First-principles data

Formula  Method  Remark  Result
reaction Ru(cyclo[C(C(CH3)2)CHCHC(CH3)CHCH])* → Ru* + cyclo[C(C(CH3)2)CHCHC(CH3)CHCH]* on Ru(0001)  harmonic transition-state theory on r2SCAN+rVV10//rev-vdW-DF2  the same calculation in rev-vdW-DF2 missed its lab check on barriers; the barrier may be too low, as DFT didn't follow the whole path  log10 of the forward rate constant in s⁻¹ at 200 °C 7.2; log10 of the forward rate constant in s⁻¹ at 300 °C 8.0; log10 of the forward rate constant in s⁻¹ at 400 °C 8.5; log10 of the reverse rate constant in s⁻¹ at 300 °C, per site at unit coverages 4.6
CH3C(CH)CH2* + O* → CH3C(CH)CH* + OH* step on the (110) surface of Mo  harmonic transition-state theory on RPBE//rev-vdW-DF2  -  200 °C forward rate constant per site at unit coverages, log10(k/s⁻¹) -0.2; 300 °C forward rate constant per site at unit coverages, log10(k/s⁻¹) 2.1; 400 °C forward rate constant per site at unit coverages, log10(k/s⁻¹) 3.8; log10 of the reverse rate constant in s⁻¹ at 300 °C, per site at unit coverages 7.7